At the r2SCAN meta-GGA level, TiRe3N2 [P63/mmc] shows a shear modulus of 248 GPa and a Young's modulus of 610 GPa.
According to r2SCAN meta-GGA, a (001)-oriented surface of SrRu2As2 [I4/mmm] (same orientation, cut at a different position) has a surface energy of 0.89 J/m².
According to GGA-PBEsol, RhInSn [F-43m] has a shear modulus of 34 GPa and a Young's modulus of 91 GPa.
At the r2SCAN+rVV10 level, Ba3Y2O5 [I4/mmm] shows a shear modulus of 24 GPa and a Young's modulus of 60 GPa.
According to r2SCAN meta-GGA, a (0001)-oriented surface of copper(II) sulfide [R-3m] has a surface energy of 0.27 J/m².
According to PBE0, Ga7TcSi8O28 [P1] has a formation energy of -2.40 eV per atom.
According to HSE06+D3, YInSe2 [R-3m] has a calculated least direct gap of 2.04 eV, a calculated band gap with spin-orbit coupling of 0.94 eV, a density of 5.57 g/cm³ and an energy above competing phases of 65 meV/atom.
At the r2SCAN+rVV10 level, RbSiF5 [P21/c] shows a bulk modulus of 30 GPa.
At the r2SCAN meta-GGA level, Ta7PtB8 [Pmmm] shows a magnetic moment of 0.00 μB per atom.
At the r2SCAN meta-GGA level, a (0001)-oriented surface of C14 YRu2 shows a work function of 2.62 eV.
At the r2SCAN meta-GGA level, LiLa2CoO6 [P21/c] shows a density of 6.57 g/cm³ and a cohesive energy of 5.71 eV/atom.
At the r2SCAN meta-GGA level, Sc3ZrAs4 [P4/mmm] shows a formation energy of -1.53 eV per atom.
According to GGA-PBEsol, La6AsS5 [C2/m] has a magnetic moment of 0.00 μB per atom.
At the r2SCAN+U level, MgMnO2 [I41/amd] shows a magnetic moment of 0.00 μB per atom.
According to r2SCAN meta-GGA, Cs6LiGa4NbS12 [C2] has a density of 3.38 g/cm³, an energy above competing phases of 9 meV/atom and a cohesive energy of 3.78 eV/atom.
At the r2SCAN meta-GGA level, Ni2In2Sn [P3m1] shows a bulk modulus of 109 GPa.